Task: estimate the DFT-r2SCAN result for L21 GdAg2In.
Answer: B0 83 GPa

Q: What does DFT-r2SCAN give for chalcopyrite silver indium disulfide (I-42d, No. 122)?
A: The B0 is 59 GPa.
Measurements on it find a bulk modulus of 54.1 GPa (chalcopyrite).

Q: What does DFT-r2SCAN give for Co2VGa (Fm-3m)?
A: The B0 is 212 GPa.

Q: What does DFT-r2SCAN give for Sn3Se3S (P2_1/m, No. 11)?
A: The B0 is 16 GPa.

Q: What does DFT-r2SCAN give for scandium titanium oxide (Sc2Ti2O7) (Fd-3m, No. 227)?
A: The B0 is 211 GPa.

Q: What does DFT-r2SCAN give for the Co-Ga-Al compound CoGa2Al6 (P-62m, No. 189)?
A: The B0 is 86 GPa.

Q: What does DFT-r2SCAN give for Ba3Sn2O7 (I4/mmm)?
A: The B0 is 125 GPa.

Task: estimate the r2SCAN+rVV10 result for Ga4GeSb2Se (I-42m, No. 121).
Answer: B0 58 GPa

Task: estimate the DFT-r2SCAN result for scandium tungsten carbide (Sc2WC2) (C2/c, No. 15).
Answer: B0 158 GPa

Task: estimate the r2SCAN+U result for GdMo2SbO9 (C2/c).
Answer: B0 50 GPa

Q: What does DFT-r2SCAN give for lanthanum platinum boride (LaPt6B2) (P6/mmm, No. 191)?
A: The B0 is 183 GPa.

Task: estimate the r2SCAN+U result for copper vanadium oxide (Cu7V6O19) (P-1, No. 2).
Answer: B0 134 GPa

Task: estimate the DFT-r2SCAN result for titanium palladium oxide (Ti3PdO) (I4/mcm, No. 140).
Answer: B0 174 GPa

Task: estimate the DFT-r2SCAN result for yttrium zirconium nitride (YZr4N4) (C2/m, No. 12).
Answer: B0 199 GPa

Task: estimate the r2SCAN+rVV10 result for copper zinc aluminum telluride (CuZn2AlTe4) (I-42m, No. 121).
Answer: B0 55 GPa

Q: What does DFT-r2SCAN give for vanadium cobalt silicide (VCoSi) (Pnma, No. 62)?
A: The B0 is 194 GPa.